DFT results

| Formula | Space group | Case | Functional | Remark | Result |
|---|---|---|---|---|---|
| C11H8BrN3O | P-1 | at 3 GPa | rVV10 | - | hole effective mass (harmonic mean over directions) 1.839 mₑ |
| Pb7S5SeTe | R3m, No. 160 | - | r2SCAN | doubtful | hole effective mass (harmonic mean over directions) 0.157 mₑ |
| MgCoAl4O8 | F-43m, No. 216 | - | HSE06 | - | hole effective mass (harmonic mean over directions) 3.239 mₑ; polycrystalline shear modulus in the Voigt-Reuss-Hill approximation 104.5 GPa; Young's modulus E in the Hill approximation 268.4 GPa; elastic constant C11 290.5 GPa; elastic constant C12 165.7 GPa; elastic constant C44 147.7 GPa |
| keatite (SiO2) | - | [001] axis strained uniaxially by -0.75% | r2SCAN | doubtful | hole effective mass (harmonic mean over directions) 3.337 mₑ |